Computed values

Formula; Symmetry; experiment; Theory; Remark; Result
alpha-PbO2-type GeO2; -; "GeO2 (amorphous): Poisson's ratio 0.192, longitudinal speed of sound 3.61 km/s (290 K); GeO2 (amorphous, glass): Young's modulus 43.3 GPa; GeO2 (amorphous, vitreous): shear modulus 18.9 GPa (77 K); GeO2 (rutile, P42/mnm): transverse speed of sound 4.9 km/s (298 K)"; HISS; -; "hole effective mass (harmonic mean over directions) 1.035 m_0; G_VRH 162.6 GPa; VRH Young's modulus 412.5 GPa; Poisson's ratio (Voigt–Reuss–Hill average) 0.268; polycrystalline P-wave velocity 8.886 km s⁻¹; polycrystalline transverse sound velocity 5.000 km s⁻¹"
GaAlBAs3; Cm; -; r2SCAN+rVV10; -; hole effective mass (harmonic mean over directions) 0.196 m_0
CdZn4S4Se; I-4m2; -; r2SCAN+D4; -; hole effective mass (harmonic mean over directions) 0.389 m_0
SbSeCl; R-3m; -; DFT-LDA; -; hole effective mass (harmonic mean over directions) 1.333 m_0
magnesium cadmium titanium nitride (MgCdTi2N4); Pc; -; r2SCAN meta-GGA; -; hole effective mass (harmonic mean over directions) 1.037 m_0
mercury zinc telluride (Hg2Zn3Te5); R3m; -; r2SCAN+D3(BJ); -; hole effective mass (harmonic mean over directions) 0.126 m_0
Cs3RbCa2H8; Amm2; -; AK13; -; hole effective mass (harmonic mean over directions) 2.579 m_0
KZrSe2F; P21/m; -; DFT-LDA; doubtful; hole effective mass (harmonic mean over directions) 0.371 m_0